Computed values

* diamond cubic Si (Fd-3m), S on Si's site next to interstitial O, charge +1, spin 1/2, about C1 symmetry, nucleus: Si with 4 Si at 2.35 to 2.36 Å, 5.75 Å from the atom with the most spin: r2SCAN on HSE06 geometries (remark: the isotropic part lacks core polarization) isotropic ²⁹Si hyperfine coupling a -27.8 MHz, axial ²⁹Si hyperfine coupling b (A∥ = a + 2b) -1.90 MHz